First-principles data

[r2SCAN meta-GGA] Na3Sr2SbO6 (103) surface [Fddd, orthorhombic]: surface energy γ = 0.64 J m-2
[r2SCAN meta-GGA] LaZnGe2 (010) surface [P2_1/m, monoclinic]: surface energy γ = 0.61 J m-2
[r²SCAN+rVV10] Sc3Sb2Se (103) surface [Immm, orthorhombic]: surface energy γ = 0.69 J m-2
[r²SCAN+rVV10] ZnAuGaS3 (001) surface [Cm, monoclinic]: surface energy γ = 0.43 J m-2
[r2SCAN meta-GGA] Nb2NiSi2 (221) surface [P4/mbm, tetragonal], nonmagnetic calculation: surface energy γ = 2.01 J m-2
[r2SCAN meta-GGA] CaLaCrMoO6 (110) surface [Pc, monoclinic] (remark: may be polar): surface energy γ = 1.50 J m-2
[r2SCAN meta-GGA] Ca(BrO3)2·H2O (010) surface [P2_1/c, monoclinic] (remark: perhaps lowered by a distortion): surface energy γ = 0.35 J m-2
[r²SCAN+rVV10] BaTiN2 (001) surface [P4/nmm, tetragonal]: surface energy γ = 0.58 J m-2
[r²SCAN+U] GdVO4 [I41/amd], (310) surface: surface energy γ = 0.77 J m-2
[r²SCAN+rVV10] SrZnBi2 (118) surface [I4/mmm, tetragonal]: surface energy γ = 0.65 J m-2
[r²SCAN+rVV10] Ho3GaS6 (021) surface [Cmc2_1, orthorhombic]: surface energy γ = 0.79 J m-2
[r2SCAN meta-GGA] TlSc4N3 (10-11) surface [P6_3/mmc, hexagonal]: surface energy γ = 1.55 J m-2
[r²SCAN+rVV10] Nb3SeS3 [P63/m], (12-30) surface: surface energy γ = 1.01 J m-2
[r2SCAN meta-GGA] Ag5Al3 (101) surface [C2/m, monoclinic]: surface energy γ = 0.85 J m-2
[r²SCAN+rVV10] Li3IrIn4 [I4/mmm], (100) surface: surface energy γ = 0.84 J m-2
[r2SCAN meta-GGA] LaPd2Al3 [P6/mmm], (11-20) surface: surface energy γ = 1.45 J m-2